Calculated properties

tetragonal As1 Au1 in No. 129 | rev-vdW-DF2 (remark: doubtful) | density of states within about 0.2 eV of the Fermi level: 0.285 states/eV per atom | mean Fermi velocity: 6.882 10⁵ m/s
HfVCN in P-6m2, on the lattice of HfNbCN | r2SCAN (remark: doubtful) | phonon-limited resistivity at 300 K: 82.4 μΩ cm
monoclinic Ba2 Nb2 O7 in No. 12, +1.5% uniaxial deformation along [010] | DD-RSH-CAM | calculated band gap: 7.68 eV
rhombohedral graphite (carbon), +2% uniaxial deformation along [11-20] | LDA (remark: without LO-TO splitting) | top optical phonon: 1561 cm-1; vs lab value: unstrained C (diamond, Fd-3m): highest zone-centre phonon = 1332.3 cm⁻¹ (triply degenerate, only first-order mode, Raman)